Computed values

Crystal	Symmetry	System	measured	Theory	Remark	Result
Co3In2P4	I4/mmm	-	-	r2SCAN+rVV10	-	D_calc 6.81 g/cc; formation energy ΔE_cp relative to the most competing phases 342 meV/atom; E_coh 3.92 eV per atom; DOS(E_F) 0.43 per eV per atom
Mn2FeB6	P63/mmc	-	-	r2SCAN meta-GGA	-	compression modulus 274 GPa
V2Fe4BeSi	P4/mmm	(110) face, spin-paired calculation	-	r2SCAN meta-GGA	-	surface energy per unit area 3.84 J m-2
Co4Zn5	I4/mmm	-	-	r2SCAN meta-GGA	-	formation enthalpy 0.03 eV per atom
Hf3Ti4Fe16Cu	P-43m	-	-	r2SCAN meta-GGA	-	net magnetic moment μ 1.16 Bohr magnetons per atom
BaMnCrO6	P-3m1	-	-	r2SCAN+U	-	formation enthalpy -2.17 eV per atom
CrO	P42/mmc	-	-	r2SCAN+U	-	maximum spin polarization of the current over all directions 0.00 %; max. AM spin splitting 0.00 eV; average altermagnetic (AM) splitting of opposite-spin bands 0.000 eV; energy of the lowest non-altermagnetic order relative to the lowest altermagnetic order -226.0 meV per magnetic atom
BaNi3Se4	P2	-	-	r2SCAN meta-GGA	-	net magnetic moment μ 0.00 Bohr magnetons per atom
RhPtInSb	Pmma	-	-	r2SCAN+rVV10	-	compression modulus 150 GPa
LiPt2Al	P4/mmm	-	-	r2SCAN meta-GGA	-	net magnetic moment μ 0.00 Bohr magnetons per atom
WNiRu	P21/m	-	-	r2SCAN meta-GGA	-	mean atomic volume 13.3 Å³ per atom
Ni2Zr(CN2)N2	C2/m	-	-	r2SCAN+rVV10	-	mean atomic volume 11.3 Å³ per atom
NiPd3Cu4	Im-3m	-	-	r2SCAN meta-GGA	-	formation enthalpy -0.04 eV per atom
Mn3As2	C2/m	-	-	r2SCAN+rVV10	-	mean atomic volume 16.4 Å³ per atom
CuTiO2	P-1	-	-	r2SCAN+U	-	formation enthalpy -2.33 eV per atom
Cs6MgGe8	Pnnm	-	-	HSE06 hybrid DFT	-	mean atomic volume 40.2 Å³ per atom
antiperovskite MgCo3C	-	-	-	r2SCAN meta-GGA	-	DOS(E_F) 0.382 per eV per atom
NaAuTe	P63/mmc	-	-	r2SCAN+rVV10	-	D_calc 7.47 g/cc; E_coh 3.05 eV per atom; DOS(E_F) 0.029 per eV per atom
Ti2Cr2GaC3	P63/mmc	-	-	GGA-PBEsol	-	D_calc 6.10 g/cc; formation energy ΔE_cp relative to the most competing phases -7 meV/atom; DOS(E_F) 0.55 per eV per atom
Sc5Ge2	P-1	-	-	r2SCAN meta-GGA	-	mean atomic volume 21.4 Å³ per atom
TiMoF8	Cmmm	-	-	r2SCAN+U+rVV10	-	mean atomic volume 12.1 Å³ per atom
Cu5AlO4	R3m	-	-	r2SCAN meta-GGA	-	formation enthalpy -1.13 eV per atom
ScIn3Se6	R3m	-	-	r2SCAN+rVV10	-	theoretical energy band gap 1.13 eV
V5PdSb3	P63/mcm	-	-	r2SCAN meta-GGA	-	theoretical energy band gap 0.00 eV
ZrFeSb	F-43m	double counting: fixed, bands: r2scan, kelvin: 600	-	r2SCAN+DMFT at 600 K with a fixed double counting, paramagnetic	-	DMFT gap in the paramagnetic phase 0.0 eV; largest long-lived local moment of the paramagnet along a single axis from dynamical mean-field theory 1.09 μB
Bi2Se3	Fd-3m	-	Bi2Se3 (R-3m): density = 7.7 g/cm³ (293 K)	r2SCAN+D4	-	D_calc 5.73 g/cc; formation energy ΔE_cp relative to the most competing phases 279 meV/atom
CoPd4B	C2/m	-	-	r2SCAN meta-GGA	-	mean atomic volume 13.3 Å³ per atom
BaCaVO(PO4)2	P21/c	-	-	r2SCAN+U	the magnetic order is undecided	net magnetic moment μ 0.07 Bohr magnetons per atom
BaGeO2	P1	-	-	r2SCAN meta-GGA	-	mean atomic volume 18.4 Å³ per atom
Pd8Si	C2/m	-	-	r2SCAN meta-GGA	-	formation enthalpy -0.28 eV per atom
TiMnFe4	F-43m	double counting: fixed, bands: r2scan, kelvin: 600	-	r2SCAN+DMFT at 600 K with a fixed double counting	-	relative DMFT spectral weight of the magnetic ions at the poorer gap edge (taken as 0 for no gap or a gap set by a wide band) 0.00 %; DMFT lasting moment m averaged over the Mn sites 3.41 μB
Na2LiNb2O6	C2/m	-	-	r2SCAN meta-GGA	-	D_calc 4.21 g/cc; E_coh 5.61 eV per atom